Computed values

r2SCAN ΔSCF gives a Ga atom (with a share of the trapped electrons; neighbours O at 1.88, 1.91 and 2.00 Å; nearest metal Zn at 2.38 Å; 1.34 Å from the defect) at an O vacancy with one H 4.0 Å away (charge -1; as H on metal; the missing O was bonded to 2 Ga and 2 Zn; the metals nearest to the vacant site are Ga at 1.3 Å, Zn at 1.8 Å, Zn at 2.1 Å, Zn at 3.2 Å and Zn at 3.4 Å) in amorphous Ga-Zn oxide (Ga:Zn = 1:1) (remark: not checked against measurements; a learned potential made the glass; metals trap two of the electrons; without the cell's charged background, about 0.2 eV higher per unit of positive charge) a Ga 2p XPS binding energy shift vs. the mean over Ga atoms in the defect-free film of -0.95 eV.
PBEsol ΔSCF on HSE06 geometries gives a Ga atom (bonded to 4 O at 1.80 to 1.89 Å; 3.4 Å from the defect's centre; 3.4 Å into the amorphous InGaZnO4 from the interface) at an O vacancy with added F (charge +1; 4.0 Å into the amorphous InGaZnO4 from the interface) in a stack of amorphous SiO2 on amorphous InGaZnO4 (model 2) (remark: atoms' shifts narrowly missed their lab check; one small model of the interface; includes a wider rearrangement of the stack; atoms move off their sites) a ΔE_B(Ga 2p) relative to the same atom in the defect-free system of 0.28 eV, an initial-state component of the Ga 2p CLS vs. the same atom in the defect-free cell of 0.29 eV and a final-state contribution to the Ga 2p core-level shift relative to the same atom without the defect of -0.01 eV.
HSE06 ΔSCF on r2SCAN geometries gives the metal atom (of those within 4 Å) whose 1s level changes most at interstitial H (charge +1) in amorphous gallium-zinc oxide (1:2 Ga:Zn) (remark: not checked against measurements; a learned potential made the glass; without the cell's charged background, about 0.2 eV higher per unit of positive charge; most sites include a lasting rearrangement of the glass) an average Ga 2p chemical shift at 10 gallium sites from the mean gallium binding energy in the defect-free film of 0.21 eV, a min. ΔBE(Ga 2p) (10 Ga sites, vs. mean Ga BE of the defect-free film) of -0.14 eV and a highest gallium 2p binding-energy shift among the 10 sites occupied by gallium, with that element's mean in the defect-free film taken as zero of 0.55 eV.
r2SCAN ΔSCF on HSE06 geometries predicts that a Ga atom (bonded to 5 O at 1.81 to 2.21 Å; 3.7 Å from the defect's centre; 0.9 Å into the amorphous InGaZnO4 from the interface) at C on O's site with added H (charge +7; 4.6 Å into the amorphous InGaZnO4 from the interface) in a stack of a-Al2O3-coated a-InGaZnO4 (remark: atoms' shifts narrowly missed their lab check; one small model of the interface; includes a wider rearrangement of the stack; an unsure alignment; atoms move off their sites) has a ΔE_B(Ga 2p) relative to the same atom in the defect-free system of 1.80 eV.
r2SCAN ΔSCF on HSE06 geometries predicts that a Ga atom (bonded to 3 N at 1.87 to 1.89 Å; 6.6 Å from the defect's centre; 1.0 Å into the GaN from the interface at the Ga face (0001) of GaN) at an O vacancy with added H (charge +3; 1.6 Å into the amorphous SiO2 from the interface at the Ga face (0001) of GaN) in a stack of polar-oriented GaN with SiO2 overlayers (remark: atoms' shifts narrowly missed their lab check; one small model of the interface; atoms move off their sites; the passivant doesn't stay bonded at the defect) has a Ga 2p binding energy minus its average over interior sites of the GaN without the defect of 1.85 eV.
PBEsol ΔSCF on r2SCAN geometries gives an Ir substitutional on Ga in GaAs (charge +2, atom: Ga with 4 As at 2.44 to 2.52 Å, 4.0 Å from the defect) (remark: such values missed their lab check, which had only other elements; one k-point can split like atoms by about 0.3 eV) a ΔE_B(Ga 2p) relative to the perfect crystal of 0.32 eV.
LAK ΔSCF on r2SCAN geometries predicts that a Ga atom (with a share of the trapped electrons; neighbours O at 1.90, 1.91, 1.93 and 2.21 Å; nearest metal Ga at 2.48 Å; 1.76 Å from the defect) at an O vacancy with one H 2.6 Å away (charge -1; as H on metal; the missing O was bonded to 4 Ga; the metals nearest to the vacant site are Ga at 1.5 Å, Ga at 1.8 Å, Ga at 2.3 Å, Ga at 2.3 Å and Ga at 3.3 Å) in amorphous Ga2O3 (remark: not checked against measurements; a learned potential made the glass; metals trap two of the electrons; without the cell's charged background, about 0.2 eV higher per unit of positive charge) has a Ga 2p XPS binding energy shift vs. the mean over Ga atoms in the defect-free film of -0.72 eV.
HSE06 ΔSCF on r2SCAN geometries predicts that a Ga atom (neighbours O at 1.85, 1.92, 1.92 and 2.04 Å; H at 1.71 Å; nearest metal Ga at 2.91 Å; 1.71 Å from the defect) at interstitial H (charge -1; as H on metal; nearest metals Ga at 1.7 Å, In at 1.8 Å, Ga at 2.3 Å, In at 2.8 Å and Ga at 3.6 Å) in amorphous indium-gallium oxide (1:5 In:Ga) (remark: not checked against measurements; a learned potential made the glass; usually not the lowest form at this charge; without the cell's charged background, about 0.2 eV higher per unit of positive charge) has a Ga 2p XPS binding energy shift vs. the mean over Ga atoms in the defect-free film of 0.26 eV.
LAK ΔSCF on r2SCAN geometries gives a Ga atom (neighbours O at 1.82, 1.85 and 1.90 Å; H at 1.64 Å; nearest metal Ga at 3.03 Å; 1.64 Å from the defect) at an O vacancy holding one H (charge -1; as H on metal; the missing O was bonded to 1 Ga and 2 Zn; nearest metals Ga at 1.8 Å, Zn at 1.9 Å, Zn at 2.5 Å, Ga at 2.9 Å and Zn at 3.4 Å) in amorphous indium gallium zinc oxide with an atomic ratio of In:Ga:Zn = 1:3:6 (remark: not checked against measurements; a learned potential made the glass; it may ionize in a larger cell; metals trap two of the electrons, and in HSE06 such forms are almost never as stable as charge +1; without the cell's charged background, about 0.2 eV higher per unit of positive charge) a Ga 2p XPS binding energy shift vs. the mean over Ga atoms in the defect-free film of -0.21 eV.
HSE06 ΔSCF on r2SCAN geometries predicts that a Ga atom (with a share of the trapped electrons; neighbours O at 1.87, 1.97 and 1.98 Å; nearest metal Zn at 2.60 Å; 1.54 Å from the defect) at an O vacancy with one H 2.0 Å away (charge -1; as H on metal; the missing O was bonded to 2 Ga and 2 Zn; the metals nearest to the vacant site are Ga at 1.5 Å, Zn at 1.6 Å, Ga at 2.0 Å, Zn at 2.7 Å and Zn at 2.8 Å) in amorphous gallium-zinc oxide (2:1 Ga:Zn) (remark: not checked against measurements; a learned potential made the glass; metals trap two of the electrons; without the cell's charged background, about 0.2 eV higher per unit of positive charge) has a Ga 2p XPS binding energy shift vs. the mean over Ga atoms in the defect-free film of -0.97 eV.
LAK ΔSCF on r2SCAN geometries gives a Ga atom (with a share of the trapped electrons; neighbours O at 1.91, 1.93 and 1.98 Å; nearest metal Zn at 2.46 Å; 1.99 Å from the defect) at an O vacancy holding one H (charge -1; as H on metal; the missing O was bonded to 1 In, 2 Ga and 1 Zn; nearest metals Zn at 1.6 Å, Ga at 2.0 Å, Ga at 2.1 Å, In at 2.5 Å and Ga at 2.9 Å) in amorphous In-Ga-Zn oxide (In:Ga:Zn = 2:3:1) (remark: not checked against measurements; a learned potential made the glass; it may ionize in a larger cell; metals trap two of the electrons, and in HSE06 such forms are almost never as stable as charge +1; without the cell's charged background, about 0.2 eV higher per unit of positive charge) a Ga 2p XPS binding energy shift vs. the mean over Ga atoms in the defect-free film of -0.84 eV.
LAK ΔSCF on r2SCAN geometries predicts that a Ga atom (neighbours O at 1.84, 1.89, 1.89, 1.93 and 2.23 Å; nearest metal Ga at 2.86 Å; 3.77 Å from the defect) at an O vacancy (charge +2; the missing O was bonded to 3 Ga; nearest metals Ga at 2.1 Å, Ga at 2.6 Å, Ga at 2.7 Å, Ga at 2.9 Å and Ga at 3.8 Å) in amorphous gallium-zinc oxide (5:1 Ga:Zn) (remark: not checked against measurements; a learned potential made the glass; includes a lasting rearrangement of the glass; without the cell's charged background, about 0.2 eV higher per unit of positive charge) has a Ga 2p XPS binding energy shift vs. the mean over Ga atoms in the defect-free film of 0.05 eV.
r2SCAN ΔSCF predicts that a metal with a share of the trapped electrons at an O vacancy (charge 0) in amorphous indium-gallium oxide (1:2 In:Ga) (remark: not checked against measurements; a learned potential made the glass; some sites may ionize in a larger cell; some sites include a lasting rearrangement of the glass) has an average Ga 2p chemical shift at 38 gallium sites from the mean gallium binding energy in the defect-free film of -0.38 eV, a min. ΔBE(Ga 2p) (38 Ga sites, vs. mean Ga BE of the defect-free film) of -1.08 eV, a highest gallium 2p binding-energy shift among the 38 sites occupied by gallium, with that element's mean in the defect-free film taken as zero of 0.15 eV, a 1-standard-deviation spread of the Ga 2p XPS chemical shift over the 38 sites at which that atom is gallium of 0.27 eV, a Ga 2p ⟨ΔE_b⟩ over the 32 sites with bonds to 3 O (zero at the mean Ga binding energy of the film without defects) of -0.38 eV and a Ga 2p ⟨ΔE_b⟩ over the 6 sites with bonds to 4 O (zero at the mean Ga binding energy of the film without defects) of -0.38 eV.
HSE06 ΔSCF on r2SCAN geometries gives a metal with a share of the trapped electrons at an O vacancy (charge 0) in amorphous indium gallium zinc oxide with an atomic ratio of In:Ga:Zn = 4:2:3 (remark: not checked against measurements; a learned potential made the glass; some sites may ionize in a larger cell) an average Ga 2p chemical shift at 11 gallium sites from the mean gallium binding energy in the defect-free film of -0.39 eV, a min. ΔBE(Ga 2p) (11 Ga sites, vs. mean Ga BE of the defect-free film) of -0.83 eV, a highest gallium 2p binding-energy shift among the 11 sites occupied by gallium, with that element's mean in the defect-free film taken as zero of -0.03 eV and a 1-standard-deviation spread of the Ga 2p XPS chemical shift over the 11 sites at which that atom is gallium of 0.25 eV.
r2SCAN ΔSCF on HSE06 geometries gives a Ga atom (bonded to 4 N at 1.93 to 1.99 Å; 3.4 Å from the defect's centre; 4.2 Å into the GaN from the interface at the N face (000-1) of GaN) at interstitial H (charge +1; 5.4 Å into the GaN from the interface at the N face (000-1) of GaN) in a stack of Al2SiO5 layer on the (0001) surface of GaN (remark: atoms' shifts narrowly missed their lab check; one small model of the interface) a Ga 2p binding energy minus its average over interior sites of the GaN without the defect of 0.48 eV.
LAK ΔSCF on r2SCAN geometries gives a Ga atom (with a share of the trapped electrons; neighbours O at 1.86, 1.86 and 1.88 Å; nearest metal Ga at 2.39 Å; 2.31 Å from the defect) at interstitial H (charge -1; as a hydroxyl; nearest metals Ga at 2.3 Å, Ga at 2.5 Å, Ga at 2.6 Å, Zn at 2.6 Å and In at 2.6 Å) in amorphous In-Ga-Zn oxide (In:Ga:Zn = 2:1:2) (remark: not checked against measurements; a learned potential made the glass; metals trap two of the electrons, and in HSE06 such forms are almost never as stable as charge +1; includes a lasting rearrangement of the glass; without the cell's charged background, about 0.2 eV higher per unit of positive charge) a Ga 2p XPS binding energy shift vs. the mean over Ga atoms in the defect-free film of -0.38 eV.
r2SCAN ΔSCF gives a Ga atom (with a share of the trapped electrons; neighbours O at 1.88, 1.95 and 1.95 Å; nearest metal In at 3.01 Å; 1.35 Å from the defect) at an O vacancy (charge 0; the missing O was bonded to 1 In and 2 Ga; nearest metals Ga at 1.3 Å, In at 1.9 Å, Ga at 2.0 Å, Zn at 3.3 Å and Ga at 3.4 Å) in amorphous indium gallium zinc oxide with an atomic ratio of In:Ga:Zn = 1:4:1 (remark: not checked against measurements; a learned potential made the glass) a Ga 2p XPS binding energy shift vs. the mean over Ga atoms in the defect-free film of -0.44 eV.
HSE06 ΔSCF on r2SCAN geometries predicts that a Ga atom (neighbours O at 1.97, 1.99, 2.00 and 2.00 Å; H at 1.57 Å; nearest metal Ga at 2.99 Å; 1.57 Å from the defect) at interstitial H (charge -1; as H on metal; nearest metals Ga at 1.6 Å, Ga at 2.7 Å, Ga at 2.9 Å, Zn at 3.2 Å and Zn at 3.4 Å) in amorphous indium gallium zinc oxide with an atomic ratio of In:Ga:Zn = 1:2:1 (remark: not checked against measurements; a learned potential made the glass; usually not the lowest form at this charge; without the cell's charged background, about 0.2 eV higher per unit of positive charge) has a Ga 2p XPS binding energy shift vs. the mean over Ga atoms in the defect-free film of -0.08 eV.
PBEsol ΔSCF on r2SCAN geometries gives the H-vacancy pair (H_i–V_N) in GaN (charge +2, atom: Ga with 3 N at 1.88 Å, 2.3 Å from the defect) (remark: such values missed their lab check, which had only other elements; the H fills the vacancy) a ΔE_B(Ga 2p) relative to the perfect crystal of 1.45 eV.
r2SCAN ΔSCF gives a Ga atom (neighbours O at 1.83, 1.84 and 1.85 Å; H at 1.52 Å; nearest metal Ga at 2.97 Å; 1.52 Å from the defect) at an O vacancy with one H 3.1 Å away (charge -1; as H on metal; the missing O was bonded to 1 In, 2 Ga and 1 Zn; the metals nearest to the vacant site are Zn at 1.6 Å, In at 2.0 Å, Ga at 2.3 Å, In at 3.2 Å and Ga at 3.4 Å) in a-InGaZnO4 at a low density of 5.24 g/cm³ (remark: not checked against measurements; a learned potential made the glass; it may ionize in a larger cell; metals trap two of the electrons, and in HSE06 such forms are almost never as stable as charge +1; without the cell's charged background, about 0.2 eV higher per unit of positive charge) a Ga 2p XPS binding energy shift vs. the mean over Ga atoms in the defect-free film of -0.45 eV.
r2SCAN ΔSCF predicts that a Ga atom (neighbours O at 1.87, 1.88 and 1.91 Å; H at 1.55 Å; nearest metal Ga at 3.17 Å; 1.56 Å from the defect) at an O vacancy holding one H (charge +1; as H on metal; the missing O was bonded to 2 In and 2 Ga; nearest metals Ga at 1.8 Å, Ga at 2.6 Å, In at 2.7 Å, Ga at 3.5 Å and Ga at 3.5 Å) in amorphous indium-gallium oxide (2:1 In:Ga) (remark: not checked against measurements; a learned potential made the glass; includes a lasting rearrangement of the glass; without the cell's charged background, about 0.2 eV higher per unit of positive charge) has a Ga 2p XPS binding energy shift vs. the mean over Ga atoms in the defect-free film of 0.27 eV.